Simulation summary

monoclinic hafnium oxide [P21/c], interstitial Co atom, net spin 0 μB at charge -1 and 1 μB at charge -2; HSE06 (remark: a lower electronic state was found; one charge is never the lowest (negative U); such values missed their lab check); structural relaxation energy of the q = -1 state from the atomic positions of the q = -2 state: 3.23 eV
β-silicon nitride, Os replacing Si, net spin 2 μB at charge +2 and 1 μB at charge +1; HISS (remark: the spin is unsure; such values missed their lab check); structural relaxation energy of the q = +2 state from the atomic positions of the q = +1 state: 0.59 eV; electron–phonon coupling strength (Huang–Rhys factor) in charge state +2, from the geometry of charge state +1: 7.2; effective phonon energy ħΩ in charge state +2, along the +2/+1 configuration coordinate: 69 meV; structural relaxation energy of the q = +1 state from the atomic positions of the q = +2 state: 0.62 eV; electron–phonon coupling strength (Huang–Rhys factor) in charge state +1, from the geometry of charge state +2: 7.4; effective phonon energy ħΩ in charge state +1, along the +2/+1 configuration coordinate: 71 meV
4H-silicon carbide [P63mc], interstitial Ti atom, net spin 3 μB at charge +1 and 2 μB at charge 0; DD-r2SCAN (remark: the spin is unsure; such values missed their lab check); structural relaxation energy of the q = +1 state from the atomic positions of the q = 0 state: 0.30 eV; electron–phonon coupling strength (Huang–Rhys factor) in charge state +1, from the geometry of charge state 0: 4.7; effective phonon energy ħΩ in charge state +1, along the +1/0 configuration coordinate: 54 meV; structural relaxation energy of the q = 0 state from the atomic positions of the q = +1 state: 0.27 eV; electron–phonon coupling strength (Huang–Rhys factor) in charge state 0, from the geometry of charge state +1: 4.2; effective phonon energy ħΩ in charge state 0, along the +1/0 configuration coordinate: 52 meV
α-quartz SiO2 [P3221], interstitial O, net spin 0 μB at charge 0 and 1 μB at charge -1; HSE06 (remark: a lower electronic state was found; from an extrapolated curve; such values missed their lab check); structural relaxation energy of the q = -1 state from the atomic positions of the q = 0 state: 6.29 eV; electron–phonon coupling strength (Huang–Rhys factor) in charge state -1, from the geometry of charge state 0: 120
diamond cubic silicon [Fd-3m], interstitial Au atom, net spin 1 μB at charge 0 and 0 μB at charge -1, in a metastable form at charge -1; HISS (remark: one charge is never the lowest (negative U); such values missed their lab check); structural relaxation energy of the q = 0 state from the atomic positions of the q = -1 state: 0.01 eV; electron–phonon coupling strength (Huang–Rhys factor) in charge state 0, from the geometry of charge state -1: 0.22; effective phonon energy ħΩ in charge state 0, along the 0/-1 configuration coordinate: 36 meV; structural relaxation energy of the q = -1 state from the atomic positions of the q = 0 state: 0.01 eV; electron–phonon coupling strength (Huang–Rhys factor) in charge state -1, from the geometry of charge state 0: 0.22; effective phonon energy ħΩ in charge state -1, along the 0/-1 configuration coordinate: 35 meV
IGZO [P2/m], Ag replacing Ga, with its cations ordered, net spin 1 μB at charge +1 and 0 μB at charge 0; HISS (remark: such values missed their lab check); structural relaxation energy of the q = +1 state from the atomic positions of the q = 0 state: 1.02 eV; electron–phonon coupling strength (Huang–Rhys factor) in charge state +1, from the geometry of charge state 0: 48; effective phonon energy ħΩ in charge state +1, along the +1/0 configuration coordinate: 17 meV; structural relaxation energy of the q = 0 state from the atomic positions of the q = +1 state: 1.43 eV; electron–phonon coupling strength (Huang–Rhys factor) in charge state 0, from the geometry of charge state +1: 53; effective phonon energy ħΩ in charge state 0, along the +1/0 configuration coordinate: 24 meV